DFT results

Ca2Ni4ZnP3 (C222), Se substituting for P (5-fold site), 1 in 9; HSE12s; electronic density of states near the Fermi level (within about 0.4 eV) 0.301 states/eV per atom
ordered NbW0.5Mo0.5Si4 (Cmm2, #35), neutral vacancy on the silicon sublattice (next to 4 Nb, 5 Si and 1 W), 36-atom host supercell; GGA-PBEsol; electronic density of states near the Fermi level (within about 0.4 eV) 0.358 states/eV per atom
tantalum tin selenide (TaSn2Se6), neutral antisite selenium on the tin sublattice in a sheet, 27-atom host supercell; HSE; electronic density of states near the Fermi level (within about 0.4 eV) 0.210 states/eV per atom
intermetallic Mg14CuAl (P-6m2, #187), neutral antisite aluminum on the magnesium sublattice (next to 2 Cu and 10 Mg), 48-atom host supercell; MS0 (remark: doubtful); electronic density of states near the Fermi level (within about 0.4 eV) 0.322 states/eV per atom
Zr3CN2 (P-6m2, #187); r²SCAN; electronic density of states near the Fermi level (within about 0.4 eV) 0.249 states/eV per atom
In2Al2N3Sb (Pm, #6), silicon replacing nitrogen (site 3 of 6), sublattice concentration 1/12; HSE; electronic density of states near the Fermi level (within about 0.4 eV) 0.098 states/eV per atom
platinum boride (Pt2B) (P63/mmc, #194), fluorine replacing boron, sublattice concentration 1/8; GGA-PBEsol; electronic density of states near the Fermi level (within about 0.4 eV) 0.466 states/eV per atom
In4BiTe3 (I4/mmm), neutral Te vacancy (site 2 of 2), 32-atom cell; r²SCAN; electronic density of states near the Fermi level (within about 0.4 eV) 0.355 states/eV per atom
intermetallic CaZnIn (Pnma, #62); optB88-vdW; electronic density of states near the Fermi level (within about 0.4 eV) 0.433 states/eV per atom
calcium palladium arsenide (CaPdAs2) (P21/m, #11), neutral helium in an interstitial position, 32-atom host supercell; AM05; electronic density of states near the Fermi level (within about 0.4 eV) 0.351 states/eV per atom
intermetallic Co2PtPd (P4/mmm, #123), lithium replacing palladium, doped with 12.5% lithium; GGA-PBEsol; electronic density of states near the Fermi level (within about 0.4 eV) 1.180 states/eV per atom; DOS spin polarization near E_F -64.35 %; total magnetic moment per cell 34.73 μ_B; maximum spin magnetic moment on a single atom 1.921 μ_B
intermetallic PtAu (P4/nmm, #129); r²SCAN; electronic density of states near the Fermi level (within about 0.4 eV) 0.804 states/eV per atom
intermetallic MgLa2Sn8 (Cmmm, #65); AM05; electronic density of states near the Fermi level (within about 0.4 eV) 0.543 states/eV per atom
intermetallic Mg5Y6Bi (Immm, #71), neutral vacancy on the yttrium sublattice (next to 1 Bi, 7 Mg and 6 Y), 24-atom host supercell; GGA-PBEsol; electronic density of states near the Fermi level (within about 0.4 eV) 0.924 states/eV per atom
Heusler NbRu2Al, antimony replacing ruthenium, doped with 12.5% antimony; r²SCAN; electronic density of states near the Fermi level (within about 0.4 eV) 0.649 states/eV per atom
scandium iridium oxide (ScIrO4) (P21/c, #14); TM; electronic density of states near the Fermi level (within about 0.4 eV) 0.583 states/eV per atom